Computed values

Task: estimate the DFT-PBEsol result for Ru₃VZr₂Si₃ (Amm2, no. 38) (+2.4% biaxial strain in the (001) plane).
Answer: magnetization M 0.12 μB per atom

Q: What does DFT-PBEsol give for WMoNa₄O₈ (F-43m, no. 216) (+2.4% uniaxial strain along [110], other dimensions held)?
A: The direction-averaged hole mass m_h (harmonic mean) is 4.496 m₀, the energy difference ΔE with respect to the unstrained lattice is 1.796 meV atom⁻¹ and the stress along the uniaxial loading direction (positive for tension) is 2.079 GPa.

Task: estimate the PET-MAD-S 1.6 (machine-learned potential) result for Ta3Nb2Ru5 (P4/mmm) (remark: doubtful: it relaxed to a cell whose proportions differ from the given one's by over 8%; without LO-TO splitting).
Answer: highest Γ-point phonon frequency 197 1/cm

Task: estimate the DFT (r2SCAN) result for InAlPSb (Pmm2) (+1.5% biaxial strain in the (010) plane, other dimensions held).
Answer: theoretical VBM–CBM gap 0.59 eV

Q: What does MACE-MPA-0 (machine-learned potential) give for wurtzite MgTe (P63mc)?
A: The Voigt–Reuss–Hill shear modulus is 12.13 GPa, the Young's modulus (Voigt–Reuss–Hill average) is 32.57 GPa, the stiffness matrix element C11 is 50.29 GPa, the stiffness matrix element C12 is 27.97 GPa, the stiffness matrix element C13 is 22.55 GPa and the stiffness matrix element C33 is 63.87 GPa.

Task: estimate the DFT-PBEsol result for rock-salt zirconium(III) nitride (Fm-3m, no. 225).
Answer: formation energy per atom -1.97 eV/atom
In the lab, it shows a formation enthalpy of -87 kcal/mol (298 K).

Q: What does DFT-PBE give for BeZnO2 (P3m1) (-1% uniaxial strain along [1-100])?
A: The atomic volume is 9.5 Å³/atom.

Task: estimate the DFT (r2SCAN) result for ZnCd₂CuO₄ (P3m1, no. 156).
Answer: theoretical VBM–CBM gap 0.00 eV

Q: What does HSE06@PBE give for NbTa₃N₄O₄ (Cm, no. 8)?
A: The theoretical VBM–CBM gap is 3.39 eV.

Q: What does DFT (LDA) give for WMo3S8 (Pmm2)?
A: The theoretical smallest direct gap is 1.501 eV.

Task: estimate the DFT (r2SCAN) result for MgCdC₂S₆ (R-3, no. 148).
Answer: direction-averaged hole mass m_h (harmonic mean) 1.130 m₀

Q: What does DFT-PBEsol give for high quartz (silicon(IV) oxide) (remark: doubtful)?
A: The direction-averaged hole mass m_h (harmonic mean) is 2.957 m₀.

Q: What does DFT-PBE give for GaAg₂ (P-62m, no. 189) (-0.5% biaxial strain in the (0001) plane)?
A: The atomic volume is 17.2 Å³/atom.

Q: What does DFT (LDA) give for ordered Hg₀.₅Zn₀.₅S (R3m, no. 160)?
A: The atomic volume is 21.7 Å³/atom.

Q: What does PW91 give for PbCdSSe (P3m1, no. 156)?
A: The theoretical VBM–CBM gap is 0.92 eV.

Task: estimate the DFT-PBEsol result for Sn₂CuAu (Pmma, no. 51).
Answer: formation energy per atom -0.12 eV/atom

Q: What does DFT (r2SCAN) give for PbNaI₃ (Pm-3m, no. 221)?
A: The density is 4.026 g/cm3, the mean NN distance is 3.420 angstrom, the a is 6.316 angstrom and the avg. NN distance at the Na site (12 neighbors) is 4.466 angstrom.

Task: estimate the DFT-PBEsol result for Pt₆FeMn (Fm-3m, no. 225) (remark: not the ground state).
Answer: N(E) within ~0.2 eV of E_F 0.848 states/eV per atom and largest on-site spin moment 3.663 μ_B

Task: estimate the PET-OMAD-S (machine-learned potential) result for ordered Sc₀.₅In₀.₅N (P4/mmm, no. 123).
Answer: atomic volume 11.9 Å³/atom

Task: estimate the MACE-MPA-0 (machine-learned potential) result for FeB-type TiSi (Pnma) (+3% biaxial strain in the (100) plane).
Answer: atomic volume 15.2 Å³/atom

Q: What does SevenNet-l3i5 (machine-learned potential) give for VWTi₂O₈ (Cmmm, no. 65) (remark: not the ground state)?
A: The lowest q = 0 optical phonon frequency ν_opt (minus sign if imaginary) is -94.77 1/cm.

Q: What does DFT (r2SCAN) give for MnVB (Fmmm, no. 69) (on the lattice of NbMnB)?
A: The N(E) within ~0.2 eV of E_F is 0.812 states/eV per atom, the spin polarization ratio near the Fermi energy is 10.32 % and the largest on-site spin moment is 2.628 μ_B.

Q: What does DFT-PBEsol give for 6R-CaSi2 (R-3m)?
A: The a is 3.856 angstrom, the lattice constant c is 29.91 angstrom, the density is 2.490 g/cm3 and the mean NN distance is 2.591 angstrom.
Experimentally, it has a = 3.89, c = 30.53 Å (C12) and a density of 2.5 g/cm³ (C12).

Task: estimate the LAK result for ordered Sn₀.₅Si₀.₅O₂ (P2, no. 3) (remark: doubtful: it includes the strain energy of another functional's geometry).
Answer: formation energy per atom -2.32 eV/atom

Q: What does vdW-DF-cx give for ScNbVMo (Pm) (+2.25% uniaxial strain along [100], other dimensions held)?
A: The N(E) within ~0.2 eV of E_F is 1.329 states/eV per atom and the mean magnitude of the group velocity on the Fermi surface is 2.705 10⁵ m/s.

Q: What does DFT-PBEsol give for LiAlO2 (P41212) (-0.8% biaxial strain in the (001) plane)?
A: The direction-averaged hole mass m_h (harmonic mean) is 2.474 m₀, the energy difference ΔE with respect to the unstrained lattice is 0.747 meV atom⁻¹ and the mean biaxial stress (tension positive) is -1.165 GPa.

Task: estimate the HSE06@PBE result for lutetium(III) phosphate (LuPO₄) (P2₁/c, no. 14).
Answer: theoretical smallest direct gap 7.706 eV
As measured, LuPO4 (I41/amd) has a band gap of 8.27 eV (approximate value).

Q: What does DFT-PBEsol give for zinc-blende aluminium antimonide (-1% uniaxial strain along [111])?
A: The a is 6.157 angstrom, the density is 4.233 g/cm3, the mean NN distance is 2.658 angstrom, the shortest Sb–neighbor distance in the first coordination shell is 2.658 angstrom, the distance from Sb to its farthest first-shell neighbor is 2.669 angstrom and the mean transverse strain ε_trans is 0.227 %.
Experimentally, unstrained AlSb (cubic, F-43m) has a density of 4.26 g/cm³ (298 K). Experimentally, unstrained AlSb (zinc blende, F-43m) has a = 6.1 Å.

Task: estimate the SevenNet-0 (machine-learned potential) result for Pb2FeNbO6 (P4/mmm) (-0.5% biaxial strain in the (100) plane).
Answer: atomic volume 13.3 Å³/atom

Q: What does DFT-PBEsol give for GaAlBN3 (P3m1)?
A: The theoretical VBM–CBM gap is 2.74 eV.

Task: estimate the DFT-PBE result for W₅Hf₂N₇ (C2/m, no. 12).
Answer: N(E) within ~0.4 eV of E_F 0.304 states/eV per atom

Task: estimate the DFT-PBEsol result for PtTiSe₂Te₂ (P-3m1, no. 164) (at 4 GPa).
Answer: N(E) within ~0.2 eV of E_F 0.619 states/eV per atom and largest on-site spin moment 0.000 μ_B